Simulation summary

We ran optB88-vdW//rev-vdW-DF2 on the surface reaction Ru(C₂H₅)F₄_ads → Ru(C₂H₄)F₄_ads + H_ads on RuAl(110), Al/Ru termination (remark: the same calculation in rev-vdW-DF2 missed its lab check) and found that its activation energy (E_a) relative to the adsorbed reactant state is 1.07 eV.
We ran r2SCAN+rVV10//rev-vdW-DF2 on the reaction acac* → CH3C(O)CHC(CH2)O* + H* on Al-terminated NiAl(100) (acac: acetylacetonate) (remark: the same calculation in rev-vdW-DF2 missed its lab check) and found that its activation energy (E_a) relative to the adsorbed reactant state is 0.80 eV.